## clean GaAs (110), reaction Sn (adatom) + Ga (top layer) → Sn (top layer) + Ga (adatom) (incorporation of an adatom), 1.35 nm² surface cell
r2SCAN+rVV10 results
remark: not checked against measurements
E_incorp (negative if energetically favourable): -0.03 eV

## clean GaAs(110), reaction Te (adatom) + As (top layer) → Te (top layer) + As (adatom) (incorporation of an adatom), 1.35 nm² cell
RPBE//r2SCAN+rVV10 results
remark: not checked against measurements
E_incorp (negative if energetically favourable): 0.08 eV